Calculated properties

Compound  Space group  Case  Method  Remark  Result
tetragonal Al3 Ru2  I4/mmm, #139  Zn diffusion via vacancies, Ru-site substitutional–vacancy pair, vacancy also on the Ru site  PBEsol on r2SCAN geometries  not checked against measurements; an upper bound; activation energies built on it missed their lab check  in-plane migration barrier, (001) plane 3.31 eV; upper-bound activation energy for migration in three dimensions 6.47 eV; peak energy of the highest impurity–vacancy exchange step, measured from the most strongly bound impurity–vacancy pair 2.21 eV
interstitial B at the Σ5 (310)[001] symmetric tilt grain boundary in fluorite CoSi2  -  one solute atom per 0.89 nm²  DFT-r2SCAN  not checked against measurements; it's nearly two separate defects in one place; may depend strongly on the coverage; the host has moments that may be an artifact; the fracture surfaces are metastable  free-surface segregation energy from its most stable form, which pushes one Co off its site into an interstice, in bulk CoSi2 (negative if bound) (solute left where the cleavage finds it) -0.98 eV
amorphous Ga2O3  -  O atom (bonded to 3 Ga; 3.15 Å from the defect) (the lower in coupling of 2 such) at an O vacancy holding two H (charge +2; as one H on metal and a hydroxyl; the missing O was bonded to 3 Ga; nearest metals Ga at 1.7 Å, Ga at 2.1 Å, Ga at 2.9 Å, Ga at 3.3 Å and Ga at 3.4 Å)  DFT-r2SCAN  such values missed their lab check; a learned potential made the glass  C_Q (e²qQ/h) of ¹⁷O 4.69 MHz; EFG tensor asymmetry 0.78
an NbOI2-type monolayer of NbOI2  -  at +4% strain along the metal-oxygen chain axis with the other axis held, relaxed from a polar start  DFT (LDA)  not checked against measurements  calculated bandgap 0.98 eV
Al/Rh(111) (single adatom, 3% biaxial compression)  -  -  r2SCAN+rVV10  this method missed its lab check on metal adatoms; the slab's magnetism may be an artefact  E_ads (vs. isolated atom, negative = bound) -4.560 eV
SiHCl₃/β-Si₃N₄(0001) (clean surface)  -  coverage 0.67 per nm², reacted: split into SiHCl2 (on N and Si) and Cl (on Si), 1 Si-Cl bond opened  ωB97M-V//r2SCAN+rVV10  not checked against measurements; the surface is metastable, as it has a lower form; other products may be lower  reactive adsorption energy relative to the gas-phase molecule (negative = exothermic) -4.09 eV
NiAl  Pm-3m  randomly placed Ar atoms on Al sites, 6.1 per 100 lattice sites, or 12% of the Al sites  DFT-PBEsol  the lattice partly rebuilt itself on relaxing; a cell changed shape, which a film might not allow  typical Ar–Ar nearest-neighbor distance 2.80 angstrom; typical d_NN(Ar→Al) 2.91 angstrom; typical d_NN(Ar→Ni) 2.47 angstrom; typical Al–Al nearest-neighbor distance 2.75 angstrom; typical d_NN(Al→Ni) 2.39 angstrom; typical Ni–Ni nearest-neighbor distance 2.64 angstrom
H₁₂Si₁₀₈ model of a-Si:H with 10% H  -  reaction Si-H + HCl → Si-Cl + H2 of one molecule with one Si-H bond, at a representative 1.49 Å bond whose attacked Si binds 2 H and 2 Si and whose leaving H binds 1 Si  r2SCAN+rVV10  barely checked against measurements; a learned potential made the glass; probably about 0.2 eV too low, to judge by coupled cluster on molecules  energy barrier relative to the most stable pre-reaction complex at the bond 0.07 eV
bare (111) slab of bixbyite-phase In₂O₃  -  Cl atom (in Cl3Ti; bonded to Ti, and to In of the surface) of reacted TiCl4 (split into Cl3Ti (on In and O) and Cl (on In)), adsorption density 0.56 nm⁻²  PBEsol ΔSCF on r2SCAN+rVV10 geometries  its lab check passed, but had no case like this; other products may be lower  Cl 2p3/2 core-level binding energy (CLBE, from the surface's pre-adsorption vacuum level, aligned to one measured peak) 203.83 eV
amorphous In-Ga-Zn-O (In:Ga:Zn = 1:2:1)  -  nearest metal to an H on metal at interstitial H (charge -1)  LAK ΔSCF on r2SCAN geometries  not checked against measurements; a learned potential made the glass; most sites include a lasting rearrangement of the glass; most sites probably have a lower form  site-to-site variation (1σ) in the Ga 2p core-level shift across the 15 sites where the atom in question is Ga 0.33 eV; site-to-site variation (1σ) in the Zn 2p core-level shift across the 12 sites where the atom in question is Zn 0.28 eV
orthorhombic titanium monosilicide (TiSi)  Pnma, #62  random vacancies on the Si sublattice, starting from ferromagnetic order, with defects on 24% of silicon positions, or 12.0 out of 100 sites in the crystal  DFT-PBEsol  the lattice partly rebuilt itself on relaxing; a cell changed shape, which a film might not allow; not fully relaxed; relaxed without spin  DOS at E_F 0.85 states/(eV atom)
diamond-cubic germanium  Fd3̄m, #227  Bi(Ge)–V(Ge) complex, at the measured lattice, charge 0, spin 1/2, about Cs symmetry, nucleus: Bi with 3 Ge at 2.76 to 2.77 Å, part of the defect, 3.28 Å from the atom with the most spin  DD-PBE0 on HSE06 geometries  probably depends on the cell's size; sensitive to the k-mesh; rough, as it's sensitive to the k-mesh; the isotropic part lacks core polarization  isotropic ²⁰⁹Bi hyperfine coupling a 15.7 MHz; anisotropic ²⁰⁹Bi hyperfine constant b (A∥ = a + 2b) 4.82 MHz